First-principles data

N6TiZr5 in Cmcm by r2SCAN meta-GGA => density 6.95 g/cm³, energy above the lowest-energy combination of other phases 46 meV per atom, cohesive energy (E_coh) 7.06 eV atom⁻¹, DOS at E_F 0.10 per eV per atom
Ag2Ga2SeTe3 in C2 by r2SCAN+rVV10 => density 5.92 g/cm³, energy above the lowest-energy combination of other phases 9 meV per atom, cohesive energy (E_coh) 3.17 eV atom⁻¹
O5PSb in C2/c by r2SCAN meta-GGA => density 4.43 g/cm³, energy above the lowest-energy combination of other phases -104 meV per atom, cohesive energy (E_coh) 4.78 eV atom⁻¹
Hf2CH2 in P-3m1 by r2SCAN meta-GGA => density 12.13 g/cm³, energy above the lowest-energy combination of other phases -137 meV per atom, cohesive energy (E_coh) 5.89 eV atom⁻¹, DOS at E_F 0.11 per eV per atom
Ni3Sc2Si4 in Cmce by r2SCAN meta-GGA => density 5.20 g/cm³, energy above the lowest-energy combination of other phases 25 meV per atom, cohesive energy (E_coh) 5.29 eV atom⁻¹, DOS at E_F 0.46 per eV per atom
Bi2GeO5 in Cmc2_1 by r2SCAN meta-GGA => density 8.07 g/cm³, energy above the lowest-energy combination of other phases 7 meV per atom, cohesive energy (E_coh) 4.33 eV atom⁻¹
double perovskite Ca2NbO6Sc by r2SCAN meta-GGA => density 4.28 g/cm³, energy above the lowest-energy combination of other phases -25 meV per atom, cohesive energy (E_coh) 6.59 eV atom⁻¹
lead tetroxide in Pbam by r2SCAN meta-GGA => density 9.55 g/cm³, energy above the lowest-energy combination of other phases 35 meV per atom, cohesive energy (E_coh) 3.96 eV atom⁻¹; vs observed: Pb3O4 (P42/mbc): density = 9.1 g/cm³ (298 K); Pb3O4 (tetragonal, P42/mbc): cohesive energy = 3.3927 eV per atom (0 K)
AsKMgO4 in Pc, no spin by r2SCAN meta-GGA => density 3.00 g/cm³, cohesive energy (E_coh) 4.52 eV atom⁻¹
BiO2Sc in P6_3/mmc by r2SCAN meta-GGA => density 7.45 g/cm³, energy above the lowest-energy combination of other phases 134 meV per atom, cohesive energy (E_coh) 5.54 eV atom⁻¹, DOS at E_F 0.11 per eV per atom
Ti6ZnGa in P-6m2 by r2SCAN meta-GGA => density 5.40 g/cm³, energy above the lowest-energy combination of other phases 18 meV per atom, cohesive energy (E_coh) 4.27 eV atom⁻¹, DOS at E_F 0.88 per eV per atom
Rh3Zn5 in Cmmm by r2SCAN meta-GGA => density 9.86 g/cm³, energy above the lowest-energy combination of other phases 3 meV per atom, cohesive energy (E_coh) 3.39 eV atom⁻¹, DOS at E_F 0.25 per eV per atom
orthorhombic terbium cobaltate by r2SCAN meta-GGA => density 8.60 g/cm³, energy above the lowest-energy combination of other phases -28 meV per atom
Au3Pd in I4/mmm by r2SCAN+rVV10 => density 17.51 g/cm³, energy above the lowest-energy combination of other phases -2 meV per atom, cohesive energy (E_coh) 4.06 eV atom⁻¹, DOS at E_F 0.30 per eV per atom
NbCoB2 in Pnma by r2SCAN meta-GGA => density 7.51 g/cm³, energy above the lowest-energy combination of other phases 18 meV per atom, cohesive energy (E_coh) 6.49 eV atom⁻¹, DOS at E_F 0.37 per eV per atom
MnO7TeV2 in P-1 by r2SCAN meta-GGA => density 4.62 g/cm³, energy above the lowest-energy combination of other phases 18 meV per atom, cohesive energy (E_coh) 5.30 eV atom⁻¹
GdInPt4 in F-43m by r2SCAN meta-GGA => density 15.89 g/cm³, energy above the lowest-energy combination of other phases 9 meV per atom, cohesive energy (E_coh) 5.72 eV atom⁻¹, DOS at E_F 0.55 per eV per atom
Co8Mn in I4/mmm by r2SCAN meta-GGA => density 8.71 g/cm³, energy above the lowest-energy combination of other phases 44 meV per atom, cohesive energy (E_coh) 4.57 eV atom⁻¹, DOS at E_F 0.59 per eV per atom
rhodium diarsenide in P2_1/c by r2SCAN meta-GGA => density 8.01 g/cm³, energy above the lowest-energy combination of other phases -64 meV per atom, cohesive energy (E_coh) 4.29 eV atom⁻¹; vs observed: density = 8.15 g/cm³ (CoSb2 type, X-ray density, X-ray diffraction)
Ca2MnO6Ta in P-1 by r2SCAN meta-GGA => density 5.85 g/cm³, energy above the lowest-energy combination of other phases 1 meV per atom, cohesive energy (E_coh) 6.28 eV atom⁻¹; vs observed: CaMn0.5Ta0.5O3 (alloy, orthorhombic perovskite, Pnma): density = 5.811 g/cm³ (X-ray density)
SSeSi in P2_1/c by r2SCAN+rVV10 => density 3.12 g/cm³, energy above the lowest-energy combination of other phases 2 meV per atom, cohesive energy (E_coh) 4.16 eV atom⁻¹; vs observed: SSeSi (phase not stated): density = 2.67 g/cm³ (orthorhombic, shock-synthesised, X-ray density)
CNb54 in P4/mmm, no spin by r2SCAN meta-GGA => density 8.50 g/cm³, cohesive energy (E_coh) 6.47 eV atom⁻¹, DOS at E_F 1.369 per eV per atom
PbS3Zr in Pnma by r2SCAN meta-GGA => density 5.32 g/cm³, energy above the lowest-energy combination of other phases -17 meV per atom, cohesive energy (E_coh) 4.82 eV atom⁻¹
Pd8Ge in I4/mmm by r2SCAN meta-GGA => density 11.51 g/cm³, energy above the lowest-energy combination of other phases 42 meV per atom, cohesive energy (E_coh) 4.24 eV atom⁻¹, DOS at E_F 1.16 per eV per atom